Computed values

- zirconium monosulfide (ZrS) (No. 109), Bi at the Zr position, substituted fraction x = 1/18: HSE06 (remark: doubtful: it includes the strain energy of another functional's geometry) energy of substitution 5.10 eV
- Mo$_{2}$VSnS$_{8}$ (No. 44): HSE06+D3(BJ) (remark: doubtful: it includes the strain energy of another functional's geometry) ΔE$_{f}$ -0.78 eV per atom